Calculated properties

LAK on r²SCAN geometries predicts that an O atom (bonded to 2 In, 1 Ga and 1 Zn; to 1 In, 1 Ga and 1 Zn without the defect; 3.91 Å from the defect) at interstitial H (charge -1; as a hydroxyl; nearest metals Ga at 2.3 Å, Ga at 2.3 Å, Zn at 2.4 Å, Zn at 2.5 Å and In at 3.2 Å) in amorphous InGaZnO4 (cooled at 270 K/ps) (remark: such values missed their lab check; a learned potential made the glass; metals trap two of the electrons, and in HSE06 such forms are almost never as stable as charge +1; includes a lasting rearrangement of the glass) has a C_Q(¹⁷O) of 2.62 MHz.